| Crystal | Symmetry | observed | Theory | Remark | Result |
|---|---|---|---|---|---|
| cubic perovskite STO | - | - | PBEsol, harmonic, on the crystal relaxed again in that | - | highest phonon at Γ with LO-TO splitting 764 cm⁻¹ |
| bismuthinite (bismuth(III) sulfide) | Pnma | - | r2SCAN+rVV10 | - | highest phonon at Γ with LO-TO splitting 305 cm⁻¹ |
| brucite (magnesium hydroxide) | - | - | r2SCAN0 | - | highest phonon at Γ with LO-TO splitting 3978 cm⁻¹ |
| tetragonal barium molybdate | - | - | PBEsol, harmonic, on the crystal relaxed again in that | - | highest phonon at Γ with LO-TO splitting 899 cm⁻¹ |
| Nb<sub>2</sub>AlC MAX phase | - | - | BEEF-vdW | the same as without the splitting, since it is a metal in BEEF-vdW | highest phonon at Γ with LO-TO splitting 627 cm⁻¹ |
| stibnite antimony sulfide | - | - | RPBE | it relaxed far from the starting structure | highest phonon at Γ with LO-TO splitting 344 cm⁻¹ |
| KLuW2O8 | C2/c | - | PBE0 | - | highest phonon at Γ with LO-TO splitting 968 cm⁻¹ |
| rock-salt CaSe | Fm-3m | zone-centre LO phonon = 220 cm⁻¹ | revPBE+D3 | - | highest phonon at Γ with LO-TO splitting 271 cm⁻¹; LO phonon at Γ 271 cm⁻¹ |
| tetragonal BiOBr | P4/nmm | - | PBEsol, harmonic, on the crystal relaxed again in that | - | highest phonon at Γ with LO-TO splitting 508 cm⁻¹ |
| cubic cobalt(II) oxide | Fm-3m | zone-centre LO phonon = 542 cm⁻¹ (NaCl structure) | PBEsol+U, on the crystal relaxed again in that | - | highest phonon at Γ with LO-TO splitting 530 cm⁻¹; LO phonon at Γ 530 cm⁻¹ |
| sulvanite Cu<sub>3</sub>VS<sub>4</sub> | P-43m | - | PBEsol, harmonic, on the crystal relaxed again in that | - | highest phonon at Γ with LO-TO splitting 457 cm⁻¹ |
| inverse spinel NiFe2O4 | Imma | - | PBE+U | - | highest phonon at Γ with LO-TO splitting 654 cm⁻¹ |